formula & functional & interface energy [J/m^2] \\
\hline
TiSi$_{2}$/Si(111) contact, with W segregation & r²SCAN & 1.15 \\